Calculated properties

Crystal, Case, Functional, Remark, Result
α-cristobalite SiO2(101) with 4.9 single silanols per nm², "band of the bend of OH bonded to Zn (one mode per cell) at the reacting site before the step Zn-O-H* + Hf(NMe2)4 → Zn-O-Hf(NMe2)3* + HNMe2 (earlier: ZnMe2 binds at O-H and loses Me as CH4, then H2O replaces the grafted group's Me with OH, releasing CH4), 1.6 nm² cell", rev-vdW-DF2, such values missed their lab check in r2SCAN+rVV10, harmonic vibrational frequency 790 cm-1
"thermal ALD of TiSi2 on Si-terminated C49-TiSi2(021) (axes a < c < b) from TiCpCl3, then Si2Cl6, then H2", "doses: 10 Pa for 2 s then 100 Pa for 10 s then 100 Pa for 10 s, with 5 s purges", a mean-field microkinetic model on r2SCAN+rVV10//rev-vdW-DF2 (worse than guessing on published processes), "this model missed its lab check; the model has no sink for the precursor's carbon, so any that stays limits growth; no growth of TiSi2, with solid SiC favoured; that may be false, as this functional puts deposition too far uphill", net Si GPC at 400 °C 0.00 atoms/nm²; net Ti GPC at 400 °C 0.00 atoms/nm²